HSE06 gives LiMn₃Fe₂S₆ (C2) a band gap by HSE06 of 1.37 eV.

HSE06 predicts that vanadium monoxide (Pmmn) has a band gap by HSE06 of 3.16 eV.

HSE06 predicts that KPdCrF₆ (R-3m) has a band gap by HSE06 of 4.12 eV.

HSE06 predicts that LiCo₃O₅ (P-1) has a band gap by HSE06 of 2.37 eV.